Computed values

[LAK on r²SCAN geometries] a-GaZnO (Ga:Zn = 5:1), Ga atom (neighbours O at 1.87, 1.94, 1.98 and 2.08 Å; H at 1.65 Å; nearest metal Ga at 2.98 Å; 1.65 Å from the defect) at an O vacancy holding one H (charge 0; as H on metal; the missing O was bonded to 3 Ga; nearest metals Ga at 1.8 Å, Ga at 1.9 Å, Ga at 2.5 Å, Ga at 3.0 Å and Zn at 3.0 Å) (remark: not checked against measurements; a learned potential made the glass; the isotropic part lacks core polarization; this form is never the stable one in HSE06): ⁶⁹Ga isotropic HFC constant = 425 MHz, principal value of A(⁶⁹Ga) with the smallest magnitude = 410 MHz, principal ⁶⁹Ga HFCC (middle in magnitude) = 411 MHz, principal value of A(⁶⁹Ga) with the largest magnitude = 455 MHz
[LAK on r²SCAN geometries] underdense amorphous InGaZnO4 of density 4.75 g/cm³, Ga atom (neighbours O at 1.85, 1.86, 1.86 and 1.86 Å; nearest metal In at 2.97 Å; 3.5 Å from the defect) at an O vacancy holding one H (charge 0; as H on metal; the missing O was bonded to 1 In, 1 Ga and 1 Zn; nearest metals In at 2.1 Å, Zn at 2.1 Å, Ga at 3.0 Å, Ga at 3.5 Å and Zn at 3.7 Å) (remark: not checked against measurements; a learned potential made the glass; the isotropic part lacks core polarization; this form is never the stable one in HSE06): ⁶⁹Ga isotropic HFC constant = 51.9 MHz, principal value of A(⁶⁹Ga) with the smallest magnitude = 50.4 MHz, principal ⁶⁹Ga HFCC (middle in magnitude) = 51.6 MHz, principal value of A(⁶⁹Ga) with the largest magnitude = 53.5 MHz
[HSE06 on r²SCAN geometries] amorphous In-Ga-Zn oxide (In:Ga:Zn = 1:4:1), metal with the most spin at an O vacancy holding one H (charge 0; with one electron trapped on metals) (remark: not checked against measurements; a learned potential made the glass; this method's Ga and In couplings were 30 to 70% too small in two measured radicals; the isotropic part lacks core polarization; such forms are almost never the stable ones; some sites may ionize in a larger cell; some sites have a separate and much higher structure than the next lower charge's): isotropic ⁶⁹Ga hyperfine coupling (mean over the 4 sites where it's bonded to 4 O) = 2713 MHz
[HSE06 on r²SCAN geometries] a-In–Ga–Zn–O with cation ratio In:Ga:Zn = 2:3:1, Ga atom (neighbours O at 1.80, 1.84, 1.87 and 1.90 Å; nearest metal In at 3.04 Å; 4.0 Å from the defect) at an O vacancy with one H 2.3 Å away (charge 0; as H on metal; the missing O was bonded to 2 In and 1 Ga; the metals nearest to the vacant site are Ga at 1.6 Å, In at 1.9 Å, In at 3.3 Å, In at 3.4 Å and Ga at 3.6 Å) (remark: not checked against measurements; a learned potential made the glass; this method's Ga and In couplings were 30 to 70% too small in two measured radicals; the isotropic part lacks core polarization; this form is never the stable one in HSE06): ⁶⁹Ga isotropic HFC constant = 40.1 MHz, principal value of A(⁶⁹Ga) with the smallest magnitude = 38.3 MHz, principal ⁶⁹Ga HFCC (middle in magnitude) = 38.5 MHz, principal value of A(⁶⁹Ga) with the largest magnitude = 43.5 MHz